| compound | symmetry | case | experimental value | method | remark | result |
|---|---|---|---|---|---|---|
| pyrite-type SiAs2 | Pa-3 | - | - | PBEsol | without LO-TO splitting | maximum zone-center phonon frequency (no LO-TO splitting) 317 1/cm |
| Li2AcBSe4 | I-42m | - | - | AK13 | - | mean high-frequency relative permittivity 5.373; orientationally averaged refractive index in the long-wavelength limit 2.318 |
| wolframite-type ZnWO4 | - | - | formation enthalpy -294.6 kcal/mol (sanmartinite, 298 K) | r²SCAN | - | E_f -2.14 eV/atom |
| Rb2TiCl6 | P-3m1 | at the lattice parameters of Cs2TiCl6 | - | r²SCAN | without LO-TO splitting | maximum zone-center phonon frequency (no LO-TO splitting) 315 1/cm |
| ZrCu2Ga | P4/mmm | - | - | optB86b-vdW | - | V/N 15.5 A^3/atom |
| MgCd3S2Se2 | Pm | - | - | r²SCAN | - | static dielectric constant κ 8.6 |
| Ta2Si | I4/mcm | - | - | PBEsol | - | near-Fermi-level density of states (DOS, window half-width ≈ 0.4 eV) 0.599 states/eV per atom |
| Ti5Ta | P-62m | - | - | PBEsol | - | E_f 0.06 eV/atom |
| Zr2CN4 | P-3m1 | - | - | BEEF-vdW | - | average electron effective mass 0.77 m_0 |
| SrScPd2Al | I-4m2 | - | - | LAK | - | V/N 22.8 A^3/atom |
| RbReCl6 | R-3 | biaxial ε∥ = -0.5%, (10-10) plane | - | r²SCAN | without LO-TO splitting | maximum zone-center phonon frequency (no LO-TO splitting) 373 1/cm |
| NbPtCu4 | F-43m | - | - | PBEsol | - | V/N 12.7 A^3/atom |